Simulation summary

Q: What does MACE-MPA-0 (machine-learned potential) give for Mg4Au5Al (space group P4/mmm)?
A: The lowest optical phonon at the zone centre (negative if imaginary) is 32.65 cm⁻¹.

Task: estimate the DFT-PBEsol result for ScRu4Sn6 (space group I-42m).
Answer: lowest optical phonon at the zone centre (negative if imaginary) 28.94 cm⁻¹